Compound & Space group & System & Method & Volume [Å³ per atom] \\
\hline
TiMo$_3$Se$_6$Te$_2$ & Imm2 & at 2 gigapascals & r2SCAN+D3(BJ) & 21.1 \\